First-principles data

HfNb2Zr2N5 (space group Cm) was studied in SevenNet-0 (machine-learned potential) (remark: doubtful: the cell and its end members may not have kept one structure), where its energy of mixing from Hf3Zr2N5 and Nb3Zr2N5 in the C2/m structure equals -28.85 meV/atom.
Within DFT (PBE), monoclinic Hf$_2$NbZr$_2$N$_5$ (hafnium niobium zirconium nitride) (space group C2/m, no. 12) (remark: doubtful: the cell and its end members may not have kept one structure) is found to have an energy of mixing from Hf3Zr2N5 and Nb3Zr2N5 in the C2/m structure of -10.74 meV/atom.